Simulation summary

Q: What does HSE06 give for a single Sc atom adsorbed on a suspended h-BN monolayer (remark: such sites, shapes and spins missed their lab check)?
A: The net spin moment (charge 0) is 1 μB, the distance from the Sc atom to its nearest neighbour, N (charge 0) is 4.10 Å, the Bader charge of the Sc atom (charge 0) is 0.06 e, the net spin moment (charge -1) is 2 μB, the distance from the Sc atom to its nearest neighbour, N (charge -1) is 2.39 Å and the Bader charge of the Sc atom (charge -1) is -0.01 e.

Task: estimate the LAK on r2SCAN geometries result for an O atom (bonded to 1 In, 1 Ga and 2 Zn; to 1 In, 1 Ga and 1 Zn without the defect; 2.87 Å from the defect) at an O vacancy holding one H (charge -1; as H on metal; the missing O was bonded to 2 In, 1 Ga and 1 Zn; nearest metals Zn at 1.6 Å, In at 2.0 Å, In at 2.7 Å, Ga at 3.3 Å and Zn at 3.4 Å) in amorphous InGaZnO4 of low density (5.53 g/cm³) (remark: such values missed their lab check; a learned potential made the glass; metals trap two of the electrons, and in HSE06 such forms are almost never as stable as charge +1; includes a lasting rearrangement of the glass).
Answer: quadrupole coupling C_Q of ¹⁷O -3.21 MHz

Task: estimate the HSE06 ΔSCF result for a Zn atom (bonded to 3 O at 1.85 to 1.93 Å; 2.9 Å from the defect's centre; 1.5 Å into the amorphous In3GaZn2O8 from the interface) at an O vacancy with added H (charge +3; 0.3 Å into the amorphous HfO2 from the interface) in a stack of amorphous HfO2 on amorphous In3GaZn2O8 (remark: atoms' shifts narrowly missed their lab check; one small model of the interface; includes a wider rearrangement of the stack; atoms move off their sites; the passivant doesn't stay bonded at the defect).
Answer: core-level Zn 2p binding-energy shift (relative to the mean line inside the amorphous In3GaZn2O8 without the defect) 1.45 eV

Task: estimate the r2SCAN molecular dynamics result for one impact of a neutral 15 eV He atom on adsorbate-free W(100) (incident along the normal, on a line that passes 0.70 Å from W at the top and 1.64 Å from W 1.5 Å below the top, slab at 0 K, at the moment of the greatest force on the projectile) (remark: one trajectory, not a mean).
Answer: force on the projectile 45.6 eV/Å, distance from the projectile to the nearest W atom 1.18 Å, depth of the projectile (below the host's highest atom, negative above it) -0.89 Å and kinetic energy of the projectile 5.05 eV

Q: What does DD-r2SCAN + one-dimensional multiphonon theory with HSE06 coupling give for substitutional Ru in cubic diamond (carbon) (spin magnetic moments of 1 and 0 μB in charge states +1 and 0, respectively) (remark: other routes probably dominate; such values missed their lab check badly, and real capture can be far faster)?
A: The direct multiphonon capture cross-section at 300 K (hole capture at charge 0) is 4.4e-21 cm².

Q: What does r2SCAN on HSE06 geometries give for substitutional C on the O site neighboring substitutional N on the O site in m-hafnia (defect charge 0, S = 1/2, O positions (4 × Hf, d_avg = 2.20 Å) and (3 × Hf, d_avg = 2.08 Å), ~C1 point symmetry) (remark: this charge is never the stable one)?
A: The net spin on all the C atoms is 0.59 electrons, the net spin on all the Hf atoms is 0.12 electrons, the net spin on all the N atoms is 0.15 electrons and the net spin on all the O atoms is 0.14 electrons.

Task: estimate the transition-state theory on r2SCAN+rVV10 (no better than guessing on published processes) result for the initial uptake of bis(2,4-dimethylpentadienyl)ruthenium after the inhibitor acetylacetone (enol) (100 Pa; a full layer wherever it stays) on bare Ru(0001) against amorphous Si3N4 having 4.3 NH2 and 4.3 NH sites per nm² (partial pressure of the precursor: 10 Pa) (remark: this method missed its lab check on sticking probabilities; first steps on ideal surfaces, not a film's selectivity; one patch of a glass that a learned potential made; the slab has a lower form; this approach missed its lab check on selectivity; uptake on Ru(0001) may be too high).
Answer: log10 of the uptake rate on Ru(0001) over that on Si3N4 (150 °C) 2.9, log10 of the uptake rate on Ru(0001) over that on Si3N4 (250 °C) 0.6 and log10 of the uptake rate on Ru(0001) over that on Si3N4 (350 °C) -0.5

Task: estimate the HSE06 ΔSCF on r2SCAN+rVV10 geometries result for a surface O atom (bonded to H and Si, and to Hf of the adsorbate; level with the adsorbate-free surface's top heavy atom) beside reacted Hf(OiPr)4 (turned into C12H29HfO4 (with H from the slab, on O)) on α-cristobalite SiO2(101) with 4.9 Q³ silanols/nm² (0.61 nm⁻² coverage) (remark: its lab check passed, but had no case like this; other products may be lower).
Answer: core-level O 1s binding energy (from the vacuum level of the adsorbate-free surface, calibrated to one measured line) 538.81 eV and core-level O 1s binding-energy shift (relative to the substrate's own line) 0.86 eV

Q: What does HSE06-D3(BJ)//r2SCAN+rVV10 with a CCSD(T) cluster correction give for the reaction SiH3(g) + H* → SiH4(g) (abstraction by a radical) at a surface Si atom on 4H-SiC(0001) covered with H (in-plane supercell area 0.98 nm²) (remark: r2SCAN+rVV10 missed its lab check on barriers; a barrierless path may exist)?
A: The activation barrier (from the adsorbed state) is 0.38 eV, the transition-state energy (relative to the separated reactants) is 0.17 eV, the reverse barrier (from the adsorbed products) is 0.31 eV and the overall barrier (largest rise from any state to a later one, desorption included) is 0.38 eV.

Q: What does CCSD(T)//ωB97X-D3(BJ) give for the F⁻ + CF2C⁺ ion-pair channel of gas-phase C2F3 under electron impact (parent molecule: trifluorovinyl radical) (remark: not checked against measurements)?
A: The thermochemical threshold energy at 0 K is 11.86 eV.

Task: estimate the r2SCAN on HSE06 geometries result for substitutional C on the Al site neighboring substitutional N on the O site in α-aluminum oxide (charge +1, spin 1/2, about C1 symmetry, nucleus: O with 1 C at 1.31 Å and 2 Al at 2.02 to 2.21 Å, 2.3 Å from the atom with the most spin) (remark: this charge is never the stable one).
Answer: quadrupole coupling eQVzz/h of ¹⁷O -8.38 MHz and net spin on the atom (in its Voronoi cell) 0.036 electrons

Task: estimate the a collision-limit estimate on ωB97M-V//PBE0-D3(BJ) with Lindemann falloff result for the gas-phase reaction MoOCl4 → MoCl4 + O (remark: not checked against measurements; unsure, as CCSD(T) disagrees).
Answer: log10 of an upper bound on the rate constant in s⁻¹ (300 °C, in 100 Pa of N2) -20.9